1. Mo3Al (space group Pm-3n), Mg impurity, chemical potentials bounded by the elemental phases or spontaneous vacancy formation, competing compounds not considered: r2SCAN (remark: this method missed its lab check; this route is in doubt) Q (V_Mo mechanism, equilibrium, Mo-rich, from the most stable site) 7.09 eV, equilibrium Ea for Mo-vacancy-assisted diffusion from the ground-state site, Al-rich 5.81 eV